Calculated properties

r2SCAN meta-GGA run on monoclinic Al1 As1 O4(100) slab [P21, #4], 8.9-Å-thick slab (remark: doubtful: a missing or small moment may come from starting with too little spin, or none) finished: work function = 7.5 eV